Calculated properties

HSE06 hybrid DFT gives the (001) facet of PdGeBi (C2/m) (15.0 Å film) (remark: doubtful: it includes the strain energy of another functional's geometry) a surface energy of 0.60 J m-2.
PET-OMAD-S (machine-learned potential) predicts that the (110) facet of Ba2P (Fd-3m) (11.6 Å film) has a surface energy of 0.40 J m-2.
DFT (PBEsol) gives the (10-11) facet of Al2Mn2V3 (R-3m) (3.5 Å film) a surface energy of 2.84 J m-2.
SevenNet-l3i5 (machine-learned potential) predicts that the (100) facet of MnGe4Se5 (I4) (8.7 Å film) has a surface energy of 0.20 J m-2.
PET-MAD-S 1.6 (machine-learned potential) gives the (11-20) facet of PtMg2Sr (R3m) (11.5 Å film) a surface energy of 0.75 J m-2.
r2SCAN meta-GGA gives the (110) facet of Cr3CN (Cmcm) (7.9 Å film) a surface energy of 2.72 J m-2.
HISS gives the (11-20) facet of InCdRbCl6 (P312) (6.7 Å film) (remark: doubtful: it includes the strain energy of another functional's geometry) a surface energy of 0.14 J m-2.
rev-vdW-DF2 gives the (010) facet of InNiMg (Pnma) (6.4 Å film) (remark: doubtful: it includes the strain energy of another functional's geometry) a surface energy of 1.07 J m-2.
MACE-MPA-0 (machine-learned potential) predicts that the (010) surface of GaAl2P2Sb (Cm) (4.0 Å film) has a surface energy of 0.55 J m-2.
r2SCAN+SOC gives the (10-10) surface of PdPtGe (P63mc) (10.6 Å film) (remark: doubtful: it includes the strain energy of another functional's geometry) a surface energy of 1.75 J m-2.
DFT (PBEsol) predicts that the (11-20) surface of CaAu2Al (R-3m) (4.5 Å film) has a surface energy of 0.94 J m-2.
In the lab, CaF2 (fluorite, Fm-3m) shows a surface energy of 0.45 J/m² (controlled cleavage). SG4 predicts that the (311) facet of alpha-calcium fluoride (6.5 Å film) (remark: doubtful: it includes the strain energy of another functional's geometry) has a surface energy of 0.81 J m-2.
PBEsol+D3(BJ) gives the (110) surface of NaAgC2 (P4/mmm) (13.1 Å film) (remark: doubtful: it includes the strain energy of another functional's geometry) a surface energy of 0.36 J m-2.
DFT-LDA gives the (11-20) facet of ordered Ga0.5Al0.5P0.75As0.25 (P3m1) (7.8 Å film) (remark: doubtful: it includes the strain energy of another functional's geometry) a surface energy of 0.87 J m-2.
DFT-LDA gives the (010) surface of AuCuF6 (P21/c) (8.3 Å film) (remark: doubtful: it includes the strain energy of another functional's geometry) a surface energy of 0.89 J m-2.
DFT (PBEsol) predicts that the (110) facet of MoW2Nb8 (C2/m) (8.5 Å film) has a surface energy of 2.90 J m-2.
MACE-MPA-0 (machine-learned potential) gives the (11-20) facet of Al2SrAs2 (P63/mmc) (6.0 Å film) a surface energy of 0.65 J m-2.
r2SCAN meta-GGA predicts that the (10-11) surface of AuAg4 (R-3m) (4.9 Å film) has a surface energy of 1.00 J m-2.
DFT (PBEsol) predicts that the (10-10) facet of Bi2GaZr6 (P-62m) (13.3 Å film) has a surface energy of 1.51 J m-2.
PET-MAD-S 1.6 (machine-learned potential) gives the (001) facet of yttrium disulfide (P21/c) (15.4 Å film) a surface energy of 0.85 J m-2.
SevenNet-0 (machine-learned potential) predicts that the (11-20) facet of TaLiO2 (P63/mmc) (4.3 Å film) has a surface energy of 1.53 J m-2.
PET-OMat-S (machine-learned potential) predicts that the (010) facet of ordered In0.4Ga0.6P0.8As0.2 (Cm) (4.0 Å film) has a surface energy of 0.47 J m-2.
PBEsol+SOC gives the (001) facet of CoSeS (P213) (5.6 Å film) (remark: doubtful: it includes the strain energy of another functional's geometry) a surface energy of 0.69 J m-2.
DFT (PBEsol) predicts that the (001) surface of TaW3Si8 (C2/m) (11.9 Å film) has a surface energy of 2.63 J m-2.
r2SCAN meta-GGA gives the (110) facet of CuCo5Ti4 (P4/mmm) (8.4 Å film) a surface energy of 2.02 J m-2.
DFT-LDA gives the (110) surface of MoIr3Al2 (P4/mmm) (10.2 Å film) (remark: doubtful: it includes the strain energy of another functional's geometry) a surface energy of 2.86 J m-2.
DFT (PBEsol) predicts that the (100) facet of NiCu2AsS4 (I-42m) (10.4 Å film) has a surface energy of 0.59 J m-2.
r2SCAN+rVV10+SOC gives the (100) facet of InNbTa (I4mm) (5.2 Å film) (remark: doubtful: it includes the strain energy of another functional's geometry) a surface energy of 2.49 J m-2.
r2SCAN+SOC predicts that the (110) facet of B2 RuV (10.5 Å film) has a surface energy of 2.44 J m-2.
PET-OMat-S (machine-learned potential) predicts that the (101) surface of Ti5Rh4Pt (P4/mmm) (11.4 Å film) has a surface energy of 2.04 J m-2.
DFT-LDA gives the (100) facet of ordered In0.8Ga0.2As0.4Sb0.6 (Imm2) (8.9 Å film) (remark: doubtful: it includes the strain energy of another functional's geometry) a surface energy of 0.52 J m-2.
mBEEF gives the (100) facet of Zn3Au2Sc2 (C2/m) (4.4 Å film) (remark: doubtful: it includes the strain energy of another functional's geometry) a surface energy of 1.32 J m-2.